Simulation summary

a-Al2O3 slab with 7.2 surface OH per nm², reaction AcOH → OAc* + H* (by O-H scission; AcOH = acetic acid), 1.11 nm² cell
functional: r2SCAN+rVV10
remark: this method missed its lab check on barriers; one patch of a glass that a learned potential made; the slab has a lower form
energy of the transition state with respect to the separated reactants: -1.16 eV

amorphous HfO2 with 6.7 OH per nm², reaction O-H* + HfCp2Me2 → O-Hf(C5H5)Me2* + CpH (HfCp2Me2 = bis(cyclopentadienyl)dimethylhafnium) at a full inhibitor layer of (dimethylamino)trimethylsilane (bound by SiMe3(NMe2) + H* → SiC3H9* + C2H7N; 2.5 per nm²), less one molecule per cell,, 1.19 nm² cell
functional: r2SCAN+rVV10
remark: not checked against measurements; from a constrained structure, not a true saddle; one patch of a glass that a learned potential made
energy of the transition state with respect to the separated reactants: 1.31 eV
surface reaction barrier starting from the adsorbed state: 2.36 eV
transition-state energy difference between the inhibited and uninhibited surfaces (inhibited − uninhibited, each at its best site): 1.34 eV

a-Si3N4 with an areal density of 4.3 per nm² for NH2 and 4.3 per nm² for NH, reaction Ru(tmm)(CO)3 → Ru(tmm)(CO)2* + CO (Ru(tmm)(CO)3 = tricarbonyl(trimethylenemethane)ruthenium) at a full inhibitor layer of HCOOH (bound by HCOOH + NH2* → CHO2* + NH3; 4.3 per nm²), less one molecule per cell,, 1.16 nm² cell
functional: ωB97M-V//r2SCAN+rVV10
remark: not checked against measurements; an unconfirmed saddle; its edge-sharing tetrahedra may be unusually reactive; one patch of a glass that a learned potential made; the slab has a lower form
energy of the transition state with respect to the separated reactants: 0.88 eV
surface reaction barrier starting from the adsorbed state: 1.57 eV
transition-state energy difference between the inhibited and uninhibited surfaces (inhibited − uninhibited, each at its best site): 0.03 eV

bare Ru(0001) surface, reaction MoO2Cl2 → MoOCl2* + O* at a full inhibitor layer of bis(dimethylamino)dimethylsilane (bound by SiMe2(NMe2)2 → SiC6H17N2* + ½ H2; 1.9 per nm²), 1.57 nm² cell
functional: rev-vdW-DF2//r2SCAN+rVV10
remark: not checked against measurements; the inhibitors move aside, over an unknown barrier; the top may be a constrained point on the way into the layer
energy of the transition state with respect to the separated reactants: -0.65 eV
transition-state energy difference between the inhibited and uninhibited surfaces (inhibited − uninhibited, each at its best site): 1.87 eV

bare W(110), reaction HfCp(NMe2)3 → Hf(C5H5)(NMe2)2* + NMe2* (HfCp(NMe2)3 = (cyclopentadienyl)tris(dimethylamido)hafnium) at a full inhibitor layer of benzaldehyde (bound by benzaldehyde → C7H5O* + ½ H2; 2.0 per nm²), 1.48 nm² cell
functional: rev-vdW-DF2//r2SCAN+rVV10
remark: not checked against measurements; from a constrained structure, not a true saddle; the inhibitors move aside, over an unknown barrier
energy of the transition state with respect to the separated reactants: 2.46 eV
surface reaction barrier starting from the adsorbed state: 3.27 eV
transition-state energy difference between the inhibited and uninhibited surfaces (inhibited − uninhibited, each at its best site): 4.84 eV

a-SiO2 slab with 4.1 surface OH per nm², reaction [C6H4N3]* + MoO2Cl2 → Cl* + [C6H4N3]MoO2Cl at a full inhibitor layer of benzotriazole (bound by benzotriazole + OH* → C6H4N3* + H2O; 2.1 per nm²), less one molecule per cell,, 1.45 nm² cell
functional: r2SCAN+rVV10
remark: not checked against measurements; an unconfirmed saddle; one patch of a glass that a learned potential made; the reference layer relaxed to a lower form; the slab has a lower form
energy of the transition state with respect to the separated reactants: 0.70 eV
surface reaction barrier starting from the adsorbed state: 1.55 eV